Compound	Space group	Functional	Calculated band gap [eV]
AlInGa2O6	Cm	PBEsol	1.71